DFT results

Compound & Symmetry & Case & Theory & Remark & Volume strain ε$_{V}$ [%] \\
\hline
trigonal Hf$_{6}$N$_{2}$O & P$\bar{3}$1m & under an applied pressure of 2.5 GPa & r2SCAN & - & -1.283 \\
tetragonal F & I4/m & under an applied pressure of 2 GPa & r²SCAN+D3(BJ) & doubtful & -16.96 \\
trigonal ordered In$_{0.25}$Ga$_{0.75}$Te$_{0.5}$S$_{0.5}$ & P3m1 & under an applied pressure of 1.5 GPa & r²SCAN+D3(BJ) & - & -4.499 \\
Sn2GeSTe2 & P3m1 & at 8 GPa & r2SCAN & - & -14.84 \\
tetragonal ordered Sc$_{0.5}$Al$_{0.5}$N & I4$_{1}$/amd & under an applied pressure of 8 GPa & PBEsol & - & -3.260 \\
tetragonal MgCu$_{2}$GeTe$_{4}$ & I$\bar{4}$2m & under an applied pressure of 8 GPa & r2SCAN & - & -11.35 \\
wulfenite (PbMoO$_{4}$) & I4$_{1}$/a & under an applied pressure of 12 GPa & r2SCAN & - & -11.62 \\
CuPt-type In$_{0.5}$Al$_{0.5}$P & - & under an applied pressure of 3 GPa & r2SCAN & - & -3.484 \\
tetragonal MgZn$_{2}$S$_{3}$ & I$\bar{4}$m2 & under an applied pressure of 2 GPa & r2SCAN & - & -2.551 \\
trigonal InGa$_{5}$Bi$_{6}$ & P3m1 & under an applied pressure of 4 GPa & r2SCAN & - & -7.716 \\
rhombohedral PbBrI & R$\bar{3}$m & under an applied pressure of 2 GPa & HSE06+D3 & - & -11.51 \\
trigonal ordered Cd$_{0.25}$Hg$_{0.25}$Zn$_{0.5}$Se & P3m1 & under an applied pressure of 4 GPa & HSE06 & - & -6.214 \\
tetragonal In$_{4}$BiSb$_{3}$ & I4mm & under an applied pressure of 1.5 GPa & r2SCAN & - & -5.079 \\
trigonal NbSn$_{3}$S$_{8}$ & P$\bar{3}$m1 & under an applied pressure of 1 GPa & r²SCAN+D3(BJ) & - & -3.082 \\
trigonal CaMg$_{2}$Sb$_{2}$ & P$\bar{3}$m1 & under an applied pressure of 2 GPa & PBEsol & - & -4.226 \\
rhombohedral WSSe & R3m & under an applied pressure of 6 GPa & r²SCAN+D3(BJ) & - & -8.487 \\
rhombohedral CdMg$_{2}$S$_{2}$Se & R3m & under an applied pressure of 4 GPa & HSE06 & - & -6.185 \\
InAl3As2Sb2 & R3m & at 6 GPa & HSE06 & - & -7.999 \\
ferroelectric LiNbO3 & R3c & at 3 GPa & r2SCAN & - & -2.334 \\
tetragonal GaAl$_{2}$BN$_{4}$ & I$\bar{4}$ & under an applied pressure of 4 GPa & r2SCAN & - & -1.610 \\
trigonal Si$_{3}$C & P3m1 & under an applied pressure of 5 GPa & r2SCAN & - & -3.943 \\
tetragonal GaB$_{2}$N$_{2}$P & I$\bar{4}$m2 & under an applied pressure of 3 GPa & r2SCAN & - & -1.345 \\
kesterite Cu2ZnSnSe4 & I-4 & at 1.5 GPa & r2SCAN & - & -2.165 \\
Co4Ni4AsP3 & I4mm & at 5 GPa & r2SCAN & - & -2.294 \\
trigonal ScInAlN$_{3}$ & P3m1 & under an applied pressure of 4 GPa & r2SCAN & - & -1.730 \\
tetragonal PtRhB$_{2}$ & I$\bar{4}$m2 & under an applied pressure of 4.5 GPa & r2SCAN & - & -2.359 \\
trigonal RuCoPbO$_{6}$ & P312 & under an applied pressure of 2 GPa & r2SCAN & - & -3.396 \\
trigonal CaCd$_{2}$Sb$_{2}$ & P$\bar{3}$m1 & under an applied pressure of 2 GPa & r2SCAN & - & -4.056 \\
trigonal TiPtS$_{2}$Se$_{2}$ & P$\bar{3}$m1 & under an applied pressure of 4.5 GPa & r²SCAN+D3(BJ) & - & -9.044 \\
PtSe2 & R-3m & at 2 GPa & r²SCAN+D3(BJ) & - & -4.538 \\
CsNaLiTaS4 & I-4 & at 3 GPa & r2SCAN & - & -9.357 \\
tetragonal ZrMoN & P4/nmm & under an applied pressure of 8 GPa & r2SCAN & - & -2.906 \\